Task: estimate the a mean-field microkinetic model on RPBE//rev-vdW-DF2 (worse than guessing on published processes) result for thermal Ir ALD (CpIr(COD) + HCOOH) on Ir(111) (doses: 10 Pa for 2 s then 100 Pa for 10 s, with 5 s purges, cod: 1,5-cyclooctadiene) (remark: this model missed its lab check; the model has no sink for the precursor's carbon, so any that stays limits growth; no growth of Ir; that may be false, as this functional puts deposition too far uphill).
Answer: net Ir growth per cycle (100 °C) 0.00 atoms/nm², net Ir growth per cycle (200 °C) 0.00 atoms/nm², net Ir growth per cycle (300 °C) 0.00 atoms/nm² and net Ir growth per cycle (400 °C) 0.00 atoms/nm²

Task: estimate the ωB97M-V//ωB97X-D3(BJ) result for gaseous Ge(O)H2 (name: dihydridooxogermanium).
Answer: change in the anion's energy on relaxing from the neutral's geometry -0.57 eV

Task: estimate the rev-vdW-DF2//r2SCAN+rVV10 result for the reaction OH* + Hacac → acac* + H2O (Hacac = acetylacetone (enol)) on OH-terminated a-WO3 (4.1 OH/nm²) as a model for tungsten native oxide (cell footprint 1.46 nm²) (remark: r2SCAN+rVV10 missed its lab check on barriers; one patch of a glass that a learned potential made).
Answer: activation barrier (from the adsorbed state) 1.30 eV and transition-state energy (relative to the separated reactants) 0.38 eV

Task: estimate the r²SCAN result for a substitutional iron impurity (FeW) in bcc tungsten.
Answer: local moment on the solute 2.8 μB and change in the total moment from the defect 3.1 μB

Task: estimate the HSE06//r2SCAN+rVV10 result for the removal of one surface atom as SiF3(g) on Si0.5Ge0.5(100)-(2×1), with one Cl on each dimer atom, after replacing 6.5 Cl per nm² by F (1.23 nm² cell) (remark: not checked against measurements; a rebuilt layer, which a real surface needn't reach; an upper bound; one random arrangement of the alloy).
Answer: removal energy (at the easiest site found, with any ligands taken from the surface) 2.84 eV

Task: estimate the PBE0-D3(BJ) on r2SCAN+rVV10 geometries result for the reaction Si-C + NH3 → Si-NH2 + H-C of one molecule with one Si-C bond in SiBCN (amorphous, 8 at% H, model formula Si28B24N54C8H10) (a single typical 1.88 Å bond between the attacked Si (bound to 3 N, 1 C) and the leaving C (bound to 1 B, 3 Si, angles to the bond 77°, 99°, 115°)) (remark: barely checked against measurements; the glass is a bond-switching model; other bonds change too; this glass's gap and easiest reactions may be those of defects; probably about 0.2 eV too low, to judge by coupled cluster on molecules; the highest of 2 saddles; the H passes by way of another atom; includes the molecule's move from another atom, where it may react more easily; a higher saddle may lie on the way; the search may have missed a lower form).
Answer: activation barrier (from the molecule's lowest state beside the bond) 3.87 eV

Task: estimate the GGA-PBEsol result for wurtzite-type ZnO with calcium substituted on 25% of the cation sites (cell and ions relaxed to zero stress, single Zn36Ca12O48 SQS cell) (remark: not checked against measurements).
Answer: static permittivity perpendicular to c (at fixed strain) 9.06 and static permittivity along c (at fixed strain) 11.02

Task: estimate the LDA on r2SCAN+rVV10 geometries result for a freestanding corundum-type Al2O3 (α phase, R-3c) nanosheet with (0001) faces and a thickness of 8 cation layers (indices referred to a 4.8 × 4.8 × 13.0 Å cell, 1 × (2 N substituting for 3 O) per 20 Å² surface cell on each side) (remark: not checked against measurements; it may have no barrier to the lower form; only metastable).
Answer: surface energy (mean of both faces, relative to the crystal and free NH3 and H2O at 0 K) 8.15 J/m², energy relative to the bulk α (corundum, R-3c) phase and free NH3 and H2O at 0 K 1241.8 meV per cation, energy change from the bare film (per 3 O replaced by 2 N, taking up NH3 and giving off H2O, negative if favorable) 7.464 eV and magnitude of the difference between its faces' vacuum levels 1.15 eV

Q: What does transition-state theory on rev-vdW-DF2//r2SCAN+rVV10 give for HfCl4 adsorbed on a full inhibitor layer of bis(dimethylamino)dimethylsilane (bound by SiMe2(NMe2)2 → SiC6H17N2* + ½ H2; 1.2 per nm²), less one molecule per cell, on bare Pt(111) (1.67 nm² cell) (remark: not checked against measurements; a better pose may have been missed; with estimated vibrations)?
A: The Arrhenius activation energy of molecular desorption (250 °C) is 1.92 eV, the log10 of the rate constant of molecular desorption in s⁻¹ (150 °C) is -5.7, the log10 of the rate constant of molecular desorption in s⁻¹ (250 °C) is -1.3 and the log10 of the rate constant of molecular desorption in s⁻¹ (350 °C) is 1.7.

Q: What does harmonic transition-state theory on r2SCAN+rVV10//rev-vdW-DF2 give for the elementary step SiI3* + * → SiI2* + I* on TaSi2(10-12) with Si termination (remark: the same calculation in rev-vdW-DF2 missed its lab check on barriers)?
A: The log10 of the forward rate constant in s⁻¹ (200 °C) is 11.8, the log10 of the forward rate constant in s⁻¹ (300 °C) is 12.0 and the log10 of the forward rate constant in s⁻¹ (400 °C) is 12.1.

Q: What does HSE06-D3(BJ) on r2SCAN+rVV10 geometries give for one N2 molecule on free-standing monolayer h-BN with a triangular nine-atom hole (six B and three N) whose 9 rim atoms each carry one H (at the top of the permeation barrier) (remark: a lower path may be missing)?
A: The calculated gap between the filled and empty levels at Γ (in a periodic sheet of 96 atoms) is 4.24 eV.

Task: estimate the r2SCAN ΔSCF on r2SCAN+rVV10 geometries result for a surface Rh atom (bonded to H and 9 Rh; level with the adsorbate-free surface's top heavy atom; one of 4 alike) beside reacted SiH2Cl2 (split into Cl2Si (on Rh) and 2 × H (on Rh)) on bare (111)-oriented rhodium surface (adsorbate coverage of 1.01 per nm²) (remark: its lab check passed, but had no case like this; other products may be lower).
Answer: core-level Rh 3d5/2 binding energy (from the Fermi level, calibrated to one measured line) 306.80 eV, core-level Rh 3d5/2 binding-energy shift (relative to the substrate's own line) -0.42 eV, initial-state part of the Rh 3d5/2 shift (relative to the substrate's own line) -0.47 eV and final-state (screening) part of the Rh 3d5/2 shift (relative to the substrate's own line) 0.05 eV

Task: estimate the RPBE//r2SCAN+rVV10 result for the reaction Mg* + PEt3(g) → Mg(PEt3)* at a top Mg atom (originally bonded to 5 Cl) on MgCl2(10-14) slab (simulation cell with a 1.56 nm² cross-section parallel to the surface) (remark: not checked against measurements).
Answer: reaction energy of the ligand's uptake -0.33 eV

Task: estimate the r²SCAN result for an O atom (bonded to 1 In and 2 Ga; 3.86 Å from the defect) at interstitial H (charge +1; as a hydroxyl; nearest metals Ga at 2.3 Å, Ga at 2.3 Å, Zn at 2.5 Å, In at 2.9 Å and In at 3.0 Å) in amorphous InGaZnO4 of low density (5.53 g/cm³) (remark: such values missed their lab check; a learned potential made the glass; includes a lasting rearrangement of the glass).
Answer: quadrupole coupling C_Q of ¹⁷O 4.98 MHz and field-gradient asymmetry η 0.49

Q: What does ωB97M-V//ωB97X-D3(BJ) give for V(CF3)Cl3⁺(g) → V(CF3)Cl2⁺(g, rearranged) + Cl(g) (remark: not checked against measurements)?
A: The dissociation energy at 0 K is 1.69 eV.

Task: estimate the ωB97M-V/SMD//B3LYP-D4 with no outer waters result for aqueous [Ni(CH2N5)(OH)(H2O)4] (octahedral, triplet, ligand bound by 1 ring N; ligand, in any protonation state: 5-aminotetrazolate).
Answer: intrinsic atomic orbital charge on Ni 1.37 e, intrinsic atomic orbital charge on the 5-aminotetrazolate ligand -0.78 e, mean intrinsic atomic orbital charge per water ligand 0.06 e, intrinsic atomic orbital charge on the hydroxide ligand -0.81 e, intrinsic atomic orbital charge on the most positive H 0.427 e and spin population on Ni 1.77

Q: What does optB88-vdW//r2SCAN+rVV10 give for bis(ethylbenzene)molybdenum adsorbed on a full inhibitor layer of acetic acid (bound by AcOH → C2H3O2* + ½ H2; 5.6 per nm²) on bare TiN(100) (1.78 nm² cell) (remark: not checked against measurements)?
A: The molecular adsorption energy (negative if bound) is -0.74 eV.

Task: estimate the HSE06 (partly with r2SCAN force constants) + T-matrix and Boltzmann transport result for a sulfur substitutional on oxygen (SO) in bixbyite indium oxide in Ia-3 (uncharged defects, concentration 1×10^20 cm^-3) (remark: the same calculation in r2SCAN missed its lab check).
Answer: lattice thermal conductivity at 300 K (free paths limited by boundaries to 20 nm) 3.50 W/(m K), lattice thermal conductivity at 300 K (free paths limited by boundaries to 100 nm) 5.63 W/(m K) and lattice thermal conductivity at 300 K (free paths limited by boundaries to 1000 nm) 9.30 W/(m K)

Task: estimate the harmonic transition-state theory on optB88-vdW//rev-vdW-DF2 result for the step in which adsorbed H2O and adsorbed F react to give adsorbed HF and adsorbed OH on Ru(0001) (remark: the same calculation in rev-vdW-DF2 missed its lab check on barriers; a lower minimum lies just before the saddle).
Answer: log10 of the forward rate constant in s⁻¹ (200 °C, per site at unit coverages) 9.9, log10 of the forward rate constant in s⁻¹ (300 °C, per site at unit coverages) 10.3 and log10 of the forward rate constant in s⁻¹ (400 °C, per site at unit coverages) 10.7

Task: estimate the rev-vdW-DF2//r2SCAN+rVV10 result for initially bare wurtzite ZnO(10-10) after substituting 2 F for each of 3.0 O per nm² (simulation cell with a 1.34 nm² cross-section parallel to the surface).
Answer: shift of the vacuum level from the unmodified surface (against the potential deep in the slab) 0.87 eV

Q: What does r2SCAN on HSE06 geometries give for the vacancy–chlorine complex (VO–ClO) in monoclinic zirconia (charge -2, spin 1/2, on the O site with 4 Zr at a mean 2.21 Å and the O site with 3 Zr at a mean 2.09 Å, about C1 symmetry, nucleus: Zr with 6 O at 2.10 to 2.30 Å, with the most spin) (remark: hardly checked against measurements for such a metal; much of the isotropic part may be the PAW potential's error; the isotropic part is numerically unsure by about 3 MHz; the orbital term is left out, and may be large; the isotropic part lacks core polarization; in a test radical the isotropic part was over 25% off the all-electron value)?
A: The isotropic ⁹¹Zr hyperfine coupling a is 21.1 MHz.

Task: estimate the ωB97M-V//r2SCAN+rVV10 result for an inhibitor layer of tris(dimethylamino)(methyl)silane (bound by SiMe(NMe2)3 + H* → SiC5H15N2* + C2H7N) on SiOCH, modeled as methylated amorphous SiO2 with 2.8 Si-CH3 and 1.4 OH per nm² (cell footprint 1.45 nm²) (remark: r2SCAN+rVV10 missed its lab check on layers' densities and losses; another form might fill its gaps; one patch of a glass that a learned potential made; the slab may have a lower form).
Answer: saturation coverage (until sites run out or further molecules gain over 0.5 eV less than the first) 0.7 molecules per nm²

Task: estimate the a mean-field microkinetic model on r2SCAN+rVV10//rev-vdW-DF2 (worse than guessing on published processes) result for the thermal ALD cycle Ru(acac)3 → Al(CH3)2Cl → H2 for RuAl on the Al-terminated (100) face of RuAl (doses: 10 Pa for 2 s then 100 Pa for 10 s then 100 Pa for 10 s, with 5 s purges, acac: acetylacetonate) (remark: this model missed its lab check; the model has no sink for the precursor's carbon, so any that stays limits growth; saturation is unsure, as dense layers rebuild the surface; no growth of RuAl, with solid C favoured; that may be false, as this functional puts deposition too far uphill; not yet steady).
Answer: net Al growth per cycle (100 °C) 0.00 atoms/nm², net Ru growth per cycle (100 °C) 0.0065 atoms/nm², net Al growth per cycle (200 °C) 0.030 atoms/nm² and net Ru growth per cycle (200 °C) 0.00 atoms/nm²

Q: What does LDA give for gadolinium and niobium co-doped ZrO2, antipolar orthorhombic phase (Pbca), at 3.12% and 3.12% of cation sites, respectively (cell and ions relaxed to zero stress, single Zr30GdNbO64 SQS cell) (remark: not checked against measurements)?
A: The shortest edge of the pseudocubic cell is 4.992 Å, the middle edge of the pseudocubic cell is 5.036 Å and the longest edge of the pseudocubic cell is 5.215 Å.

Q: What does ωB97X-D3(BJ) give for gaseous MoMe3⁻ (quintet, anion of: trimethylmolybdenum) (remark: a ground state's spin is unsure)?
A: The Hirshfeld charge on the Mo atom is 0.29 e, the least positive Hirshfeld charge on one methyl ligand is -0.47 e, the most positive Hirshfeld charge on one methyl ligand is -0.40 e, the Hirshfeld spin population on the Mo atom is 3.62, the lowest Hirshfeld spin population on one methyl ligand is 0.12 and the highest Hirshfeld spin population on one methyl ligand is 0.13.

Task: estimate the PBE0-D3(BJ)//ωB97X-D3(BJ) result for the gas-phase dissociative electron attachment e⁻ + MoMe(CO) → MoMe⁻ + CO (remark: not checked against measurements).
Answer: thermochemical threshold energy at 0 K 0.71 eV

Q: What does transition-state theory on rev-vdW-DF2//r2SCAN+rVV10 give for the reaction HfCp(NMe2)3 → Hf(C5H5)(NMe2)2* + NMe2* (HfCp(NMe2)3 = (cyclopentadienyl)tris(dimethylamido)hafnium) at a full inhibitor layer of benzenethiol (bound by PhSH → C6H5S* + ½ H2; 5.4 per nm²), less one molecule per cell, on bare Cu(111) (1.48 nm² cell, gas at 10 Pa) (remark: not checked against measurements; a surface atom is drawn up, over an unknown barrier; from a constrained structure, not a true saddle; the inhibitors move aside, over an unknown barrier; with estimated vibrations)?
A: The log10 of the rate constant of the reaction from the adsorbed state in s⁻¹ (250 °C) is -24.9.

Task: estimate the GGA-PBEsol result for perovskite-type SrTiO3 ((001) film clamped to the lattice of BaSnO3, space group Ima2, pseudocubic axes a ≤ b, single domain at 0 K and fixed strain) (remark: the same calculation in r2SCAN+rVV10 missed its lab check; the cell is polar, so this may be a frozen ferroelectric's response; omits the quantum motion that keeps real SrTiO3 non-polar).
Answer: mean static permittivity 32.6, static permittivity normal to the film 38.8, static permittivity along a 29.5, static permittivity along b 29.6 and static permittivity along c 38.8

Task: estimate the scalar-relativistic r2SCAN result for an isolated system of one neutral fluorine atom and one neutral tellurium atom (F → Te (at rest), vs. E_lab, classical scattering on the repulsive part of V(r), lowest state found) (remark: not checked against measurements).
Answer: nuclear stopping cross section (at 115 eV) 84.1 eV Å², nuclear stopping cross section (at 345 eV) 154 eV Å², nuclear stopping cross section (at 1149 eV) 251 eV Å² and nuclear stopping cross section (at 3447 eV) 350 eV Å²

Task: estimate the ωB97M-V//ωB97X-D3(BJ) result for the gas-phase dissociative ionization e⁻ + ZrEt → Zr + C2H5⁺ + 2 e⁻ (remark: not checked against measurements; a ground state's spin is unsure; an atom's spin-orbit lowering may be too small).
Answer: thermochemical threshold energy at 0 K 10.33 eV

Task: estimate the RPBE//rev-vdW-DF2 result for the dissociation of adsorbed SiCH2CHCH2 into adsorbed CH2CHCH2 and Si on Ni/Si-terminated NiSi(111) (remark: a pose that displaces a surface atom is lower).
Answer: activation barrier from the adsorbed reactant 0.07 eV

Task: estimate the r2SCAN+rVV10//rev-vdW-DF2 result for Ta(CH3CH(CH2)CH3)I4(ads) on Al3Ta(110) (Al termination) (remark: the same calculation in rev-vdW-DF2 missed its lab check; some starts fell apart, so it may be short-lived).
Answer: formation energy (against Ta(s), CH4(g), HI(g) and H2(g)) -2.33 eV